| crystal | system | functional | remark | energy of segregation from the same kind of site in bulk RuAl to the most stable site (negative if bound) [eV] |
|---|---|---|---|---|
| CsCl-type RuAl Σ5(210)[001] STGB decorated with O interstitials | with 0.84 solute atoms per square nanometre | GGA-PBEsol | not checked against measurements | -0.86 |